{"formula": "wet-etch step in which aqueous F⁻ breaks the SiF2-Si bond on a Si(100)-like edge of the H-capped Si10 cage", "case": "3 further explicit waters, etchant at 1 mol/L, associative path", "xc": "PBE0-D3(BJ)/SMD//B3LYP-D4", "remark": "this method missed its lab check; the change with temperature is unreliable", "log10 of the Eyring rate constant per bond (s⁻¹) at 80 °C and 1 M etchant": 3.5}
{"formula": "interstitial F in non-crystalline In-Ga oxide of metal ratio In:Ga = 1:2", "case": "at a site where it rests at charge -1 as a fluoride ion, with F bonded to Ga at 1.91 Å, Ga at 2.29 Å, Fermi level at the conduction band minimum, against ½F2", "xc": "HSE06 (relaxed in HSE06)", "remark": "a learned potential made the glass; not checked against measurements; one site in one model", "formation energy in charge state -1 [eV]": -3.28}